Simulation summary

Compound & Space group & Theory & Result \\
\hline
Sr3Ge2As4 & P21/c & r²SCAN+rVV10 & effective electron mass at 18° to the a* axis 0.40 m_0; effective mass m$_n$* for electrons 18° away from the c axis 0.66 m_0; electron effective mass along b 4.4 m_0 \\
SrNbO$_2$N & I4cm & DFT-r2SCAN & in-plane electron effective mass m*$_{ab}$ 0.42 m_0; electron m* (∥ c) 12 m_0 \\
Ba$_6$Nd$_2$Ti$_4$O$_{17}$ & P6$_3$/mmc & DFT-r2SCAN & in-plane electron effective mass m*$_{ab}$ 3.6 m_0 \\
TiMoF$_6$ & C2/m & r²SCAN+U & conduction-band effective mass along a 4.7 m_0; electron effective mass perpendicular to the ab plane 5.8 m_0 \\
YScS$_3$ & Pnma & DFT-r2SCAN & electron effective mass along b 0.37 m_0; electron m* (∥ c) 0.53 m_0; conduction-band effective mass along a 0.57 m_0 \\
BaGdAuS$_3$ & Cmcm & DFT-r2SCAN & conduction-band effective mass along a 0.73 m_0; electron m* (∥ c) 1.6 m_0; electron effective mass along b 1.8 m_0 \\
Li$_2$BiNpTe$_4$ & P2/m & r²SCAN+rVV10 & electron effective mass along b 0.21 m_0; effective mass m$_n$* for electrons 3° away from the c axis 0.31 m_0; effective electron mass at 3° to the a* axis 1.2 m_0 \\
P2Se & Pm & r²SCAN+rVV10 & electron effective mass along b 0.46 m_0; electron effective mass along an axis tilted 4 degrees from [101] 0.51 m_0; electron effective mass along a direction 24° from [100] 1.6 m_0 \\
Rb$_2$Cu$_2$ThSe$_4$ & C2/m & r²SCAN+rVV10 & electron effective mass along b 0.55 m_0; electron m* (∥ c) 0.58 m_0; effective mass of electrons normal to the (100) plane 7.1 m_0 \\
Rb$_4$AgAuAs$_2$ & C2/m & r²SCAN+rVV10 & electron effective mass along a direction 4° from the reciprocal axis c* 0.21 m_0; electron effective mass along b 0.59 m_0; electron effective mass along a direction 4° from [100] 0.88 m_0 \\
CsLiSnBr$_6$ & P312 & r²SCAN+rVV10 & in-plane electron effective mass m*$_{ab}$ 1.3 m_0; electron m* (∥ c) 1.2 m_0 \\
Na3Tl3NiBr8 & R-3m & r²SCAN+U+rVV10 & in-plane electron effective mass m*$_{ab}$ 5.2 m_0; electron m* (∥ c) 4.9 m_0 \\
β-Li$_3$VO$_4$ & - & DFT-r2SCAN & conduction-band effective mass along a 13 m_0; electron m* (∥ c) 14 m_0; electron effective mass along b 42 m_0 \\
Sr$_2$ZnRhO$_5$ & Cmc2$_1$ & DFT-r2SCAN & conduction-band effective mass along a 1.4 m_0; electron m* (∥ c) 11 m_0; electron effective mass along b 40 m_0 \\
FrTlS$_4$ & P1 & r²SCAN+rVV10 & electron effective mass along an axis tilted 19 degrees from [101] 0.63 m_0; electron effective mass m* along a direction tilted 10° from the reciprocal axis b* 0.79 m_0; electron effective mass along an axis tilted 6 degrees from [10−1] 1.5 m_0 \\
Cs$_5$PS$_4$Cl$_2$ & Amm2 & r²SCAN+rVV10 & electron effective mass along b 0.78 m_0; electron m* (∥ c) 0.94 m_0; conduction-band effective mass along a 9.9 m_0 \\
MnSb$_4$S$_7$ & C2/m & r²SCAN+rVV10 & electron effective mass along b 0.15 m_0; conduction-band effective mass along a 0.20 m_0; electron effective mass perpendicular to the ab plane 1.5 m_0 \\
Ag$_8$TiSe$_6$ & Pmn2$_1$ & DFT-r2SCAN & electron effective mass along b 0.27 m_0; conduction-band effective mass along a 0.28 m_0; electron m* (∥ c) 0.29 m_0 \\
KPuMo$_2$O$_8$ & P-3m1 & DFT-r2SCAN & in-plane electron effective mass m*$_{ab}$ 4.0 m_0 \\
Sr$_2$Si$_2$Se$_5$ & P2$_1$/c & r²SCAN+rVV10 & effective electron mass at 23° to the a* axis 0.93 m_0; electron effective mass along b 0.96 m_0; electron effective mass along an axis tilted 3 degrees from [10−1] 2.5 m_0 \\
La7GdO12 & I212121 & DFT-r2SCAN & electron effective mass along b 0.72 m_0; conduction-band effective mass along a 0.74 m_0; electron m* (∥ c) 0.74 m_0 \\
Sr$_2$InAlO$_5$ & Cmc2$_1$ & DFT-r2SCAN & conduction-band effective mass along a 0.34 m_0; electron effective mass along b 0.37 m_0; electron m* (∥ c) 0.42 m_0 \\
C$_{11}$H$_{12}$Cl$_2$N$_2$OS & P-1 & r²SCAN+rVV10 & electron effective mass along a direction 12° from [100] 11 m_0; conduction-band effective mass at 3° to the b direction 38 m_0 \\
LiCoPaO$_4$ & Imma & r²SCAN+U & electron effective mass along b 4.0 m_0; conduction-band effective mass along a 33 m_0 \\